Compound & Symmetry & Case & Theory & Remark & Result \\
\hline
h-boron nitride & P63/mmc, hexagonal & complex of a boron-on-nitrogen antisite defect and hydrogen at an interstitial site (B_N–H_i), at the measured lattice, charge 0, spin 1/2, about Cs symmetry, nucleus: B with 1 H at 1.38 Å, 2 N at 1.43 Å and 1 B at 1.69 Å, 1.69 Å from the atom with the most spin & DFT-HSE06 & - & C_Q(¹¹B) 2.94 MHz; asymmetry parameter η 0.76; Voronoi spin population of the atom 0.227 electrons; atomic s spin population ρ_s (PAW sphere) 0.029 electrons; p contribution to the site's PAW-sphere spin magnetisation 0.132 electrons \\
cassiterite (tin(IV) oxide) & - & interstitial palladium diffusion, path: the lowest for long-range travel along one line, charge +2 & DFT-r2SCAN & not checked against measurements & E_m 0.88 eV; activation volume for migration (positive when the barrier increases with pressure) -0.1 Å³; biaxial strain sensitivity of the activation energy for migration, (001) plane, tension positive -24 meV/%; strain coefficient of the migration energy under uniaxial tension along [100] -5 meV/% \\
reaction Rh(EtCp)(cod)* → Rh(EtCp)* + cod* on Rh(111) precovered with 5.7 CO per nm² & - & 1.57 nm² cell, cod: 1,5-cyclooctadiene & harmonic transition-state theory on r2SCAN+rVV10//rev-vdW-DF2 & the same calculation in rev-vdW-DF2 missed its lab check on clean surfaces' barriers; the barrier may be too high, as the path starts above the reactants' lowest state; any barrier to entering the layer is left out; DFT didn't follow the whole path; the slab's lower magnetic state isn't used; may be too fast, as any rise to the separated fragments isn't counted & log10 of the probability of reaction per impinging gas molecule at 300 °C, provided the layer does not block it 0.0 \\
(100)-oriented orthorhombic Hf0.5Zr0.5O2 on amorphous Al2O3 & - & Zr atom (bonded to 6 O at 2.06 to 2.22 Å; 2.2 Å from the defect's centre; 1.4 Å into the orthorhombic Hf0.5Zr0.5O2 from the interface) at an O vacancy (charge 0; at the interface) in a stack & PBEsol ΔSCF on HSE06 geometries & atoms' shifts narrowly missed their lab check; one small model of the interface; the alloy is an ordered stand-in & Zr 3d core-level binding-energy shift relative to the mean line inside the defect-free orthorhombic Hf0.5Zr0.5O2 -0.82 eV; initial-state term of the Zr 3d binding-energy shift relative to the average line in the orthorhombic Hf0.5Zr0.5O2 without the defect -0.29 eV; final-state part of the Zr 3d CLS vs. the mean line in the interior of defect-free o-Hf0.5Zr0.5O2 -0.53 eV \\
interstitial B at the tetragonal WSi2(110)/N-terminated TiN(111) interface & - & one solute atom per 0.71 nm², matched at 4:9 surface cells, rotated by 0.2°, TiN strained by 1.2% and 0.4% & DFT-r2SCAN & not checked against measurements; an idealized interface, with no sites tried inside the TiN & segregation energy at the most stable site, relative to an interstitial site in bulk WSi2 (negative = favourable) -2.51 eV \\
N2H4 on alpha-cristobalite SiO2(101) bearing 4.9 surface F per nm² & - & coverage 0.61 per nm², intact & HSE06-D3//r2SCAN+rVV10 & not checked against measurements & adsorption energy (negative if bound) -0.48 eV \\
Si0.5Ge0.5(100)(2×1) with one F per dimer atom & - & etch step (*Ge)2(*SiF)GeF + HF(g) → (*Ge)2GeF2 + *SiHF (HF breaking the Ge-Si dimer bond), 1.22 nm² cell & transition-state theory on r2SCAN+rVV10 & this method missed its lab check on barriers; one random arrangement of the alloy & log10 of the rate constant (s⁻¹) from the adsorbed state at 25 °C -14.5; log10 of the rate constant (s⁻¹) from the adsorbed state at 250 °C -2.7; log10 of the rate constant (s⁻¹) from the adsorbed state at 600 °C 3.5 \\
β-gallium sesquioxide & - & complex of a lithium-for-gallium substitution and a titanium-for-gallium substitution (Li_Ga–Ti_Ga), charge -1, on the Ga site with 6 O at 1.94 to 2.07 Å, atom: O with 1 Ti at 1.79 Å, 1 Ga at 1.84 Å and 1 Li at 2.21 Å, 1.8 Å from the defect & PBEsol ΔSCF on r2SCAN geometries & such values missed their lab check & O 1s binding energy shift with respect to the corresponding site in the pristine bulk -0.45 eV; ΔE_B(O 1s) relative to the perfect-crystal O site average -0.67 eV \\
gas-phase protolysis Ti(N(CH3)2)3Cp + N2H4 → Ti(N(CH3)2)3(NH2NH) + CpH & - & - & transition-state theory with Eckart tunneling on ωB97M-V//ωB97X-D3(BJ) & this method missed its lab check on rates; part of the path wasn't followed, so the barrier may be higher & log₁₀ reaction probability per collision (100 °C, high-pressure limit) -17.1; log₁₀ reaction probability per collision (200 °C, high-pressure limit) -14.8; log₁₀ reaction probability per collision (300 °C, high-pressure limit) -13.2; log₁₀ reaction probability per collision (400 °C, high-pressure limit) -12.1 \\
the gas-phase ion-pair formation e⁻ + Ru(dmae) → Ru⁻ + dmae⁺ (rearranged) + e⁻ & - & dmae: 2-dimethylaminoethoxo & CCSD(T)//ωB97X-D3(BJ) & not checked against measurements; a ground state's spin is unsure; spin-contaminated; an atom's spin-orbit lowering may be too small & thermochemical threshold at 0 K 7.00 eV \\
gas-phase ligand-exchange reaction TiH3Cl + AlH3 → TiH4 + AlH2Cl & - & - & CCSD(T)//ωB97X-D3(BJ) & not checked against measurements & ΔH_rxn at 298 K 58.5 kJ mol⁻¹ \\
amorphous oxide of Ga and Zn in the atomic ratio 5:1 & - & O atom (bonded to 3 Ga; 3.12 Å from the defect) at an O vacancy with one H 2.8 Å away (charge -1; as H on metal; the missing O was bonded to 3 Ga; the metals nearest to the vacant site are Ga at 1.5 Å, Ga at 1.6 Å, Ga at 2.3 Å, Ga at 2.9 Å and Ga at 3.1 Å) & HSE06 on r2SCAN geometries & such values missed their lab check; a learned potential made the glass; metals trap two of the electrons & ¹⁷O quadrupolar coupling constant C_Q 4.72 MHz \\